Calculated properties

MACE-MPA-0 (machine-learned potential) predicts that Ba2Sr2Se3Te (Pmmm, no. 47) has an energy of formation of -1.95 eV/atom.
mBEEF predicts that CsLiTeCl6 (P312, no. 149) has an energy of formation of -1.42 eV/atom.
DFT (LDA) predicts that MgYNi2Si2 (P-3m1, no. 164) (remark: doubtful: it includes the strain energy of another functional's geometry) has an energy of formation of -0.70 eV/atom.
PET-OMAD-S (machine-learned potential) gives BaSr3Pd (I4mm, no. 107) an energy of formation of -0.26 eV/atom.
DFT-r2SCAN predicts that Ca2Co2CuO5 (Amm2, no. 38) has an energy of formation of -1.83 eV/atom.
GAM gives Ta2Nb2Ru5Co (Cm) (remark: doubtful: it includes the strain energy of another functional's geometry) an energy of formation of -0.20 eV/atom.
SevenNet-l3i5 (machine-learned potential) gives TiV3N4 (Pm-3m, no. 221) an energy of formation of -1.18 eV/atom.
MS0 predicts that Ni4TeSSe6 (Cm, no. 8) (remark: doubtful: it includes the strain energy of another functional's geometry) has an energy of formation of -0.28 eV/atom.
WC predicts that YAgS2 (P-421m) (remark: doubtful: it includes the strain energy of another functional's geometry) has an energy of formation of -1.38 eV/atom.
MACE-MPA-0+D3(BJ) (machine-learned potential) gives Cs2CeCl6 (P-3m1, no. 164) an energy of formation of -2.30 eV/atom. Experimentally, Cs2CeCl6 (phase not stated) has a formation enthalpy of -1974.1 kJ/mol (298 K).
PET-OMat-S (machine-learned potential) predicts that CdZn4S2Se3 (R3m, no. 160) has an energy of formation of -0.71 eV/atom.
DFT-r2SCAN gives KClF6 (R-3) an energy of formation of -1.28 eV/atom.